| Compound | Symmetry | System | Functional | Result |
|---|---|---|---|---|
| In2BF5 | P-1, #2 | - | an independent-particle absorption spectrum (r2SCAN, shifted to HSE06's gap) | refractive-index anisotropy at 589 nm 0.133; RI at 589 nm 1.96; theoretical optical absorption edge minus bandgap 0.17 eV |
| Hg2Mo2O7 | P-1 | - | an independent-particle absorption spectrum (r2SCAN, shifted to HSE06's gap) | refractive-index anisotropy at 589 nm 0.477; RI at 589 nm 2.56; theoretical optical absorption edge minus bandgap 0.32 eV |
| ZrTi2O6 | Pbcn | - | an independent-particle absorption spectrum (r2SCAN, shifted to HSE06's gap) | refractive-index anisotropy at 589 nm 0.166; RI at 589 nm 2.36; theoretical optical absorption edge minus bandgap 0.05 eV |
| Sc2(CN2)3 (scandium carbodiimide) | C2/m, #12 | gap: own, wavelength: 589, thickness: 500 | r²SCAN | refractive-index anisotropy at 589 nm 1.065; Abbe coefficient 10.4 |
| delafossite silver indium oxide | - | - | an independent-particle absorption spectrum (r2SCAN+rVV10, shifted to HSE06's gap) | refractive-index anisotropy at 589 nm 0.111; RI at 589 nm 2.24; theoretical optical absorption edge minus bandgap 1.94 eV |
| NbTaRb2N4 | I-4, #82 | - | an independent-particle absorption spectrum (r2SCAN+rVV10, shifted to HSE06's gap) | refractive-index anisotropy at 589 nm 0.002; RI at 589 nm 2.48; theoretical optical absorption edge minus bandgap 0.11 eV |
| NbI5Cl6 | P-1 | - | an independent-particle absorption spectrum (r2SCAN+rVV10, shifted to HSE06's gap) | refractive-index anisotropy at 589 nm 2.594; RI at 589 nm 3.40; theoretical optical absorption edge minus bandgap 0.10 eV |
| MoNbKO6 | P1, #1 | - | an independent-particle absorption spectrum (r2SCAN, shifted to HSE06's gap) | refractive-index anisotropy at 589 nm 0.168; RI at 589 nm 2.31; theoretical optical absorption edge minus bandgap 0.52 eV |